β-Al1.25In0.25Ga0.5O3/β-Ga1.25Al0.75O3 heterojunction on a (001) β-Ga2O3 substrate by a dielectric-dependent hybrid+SOC -> conduction-band edge of the second layer above that of the first layer -0.0152 eV, calculated band gap E_g of the first layer 5.92 eV, calculated band gap E_g of the second layer 5.71 eV
Cd0.875Zn0.125Se/Mg0.3125Cd0.6875Se heterojunction on a (110) GaSb substrate by HSE06+SOC -> conduction-band edge of the second layer above that of the first layer 0.296 eV, valence-band edge of the first layer above that of the second layer 0.206 eV, calculated band gap E_g of the first layer 1.40 eV, calculated band gap E_g of the second layer 1.90 eV
CdSe/MgTe heterojunction on a (001) Zn0.5625Cd0.4375Te substrate by HSE06+SOC -> conduction-band edge of the second layer above that of the first layer 1.81 eV, valence-band edge of the first layer above that of the second layer -0.0667 eV, calculated band gap E_g of the first layer 1.27 eV, calculated band gap E_g of the second layer 3.01 eV
AlN/In0.0625Al0.8125Ga0.125N heterojunction on a (0001) AlN substrate by HSE06+SOC -> conduction-band edge of the second layer above that of the first layer -0.656 eV, calculated band gap E_g of the first layer 5.64 eV, calculated band gap E_g of the second layer 4.74 eV